Calculated properties

TASK predicts that an O vacancy near the interface of monoclinic HfO2(001) on amorphous SiO2 (0.2 Å into the monoclinic HfO2 from interface 1, at a site bonded to 2 Hf + 1 Si) (remark: one site in one model; one charge is only metastable; the defect moves or rebonds away from this site; the same calculation in HSE06 missed its lab check) has a transition level above valence band of monoclinic HfO2 (+2/+1) of 6.78 eV.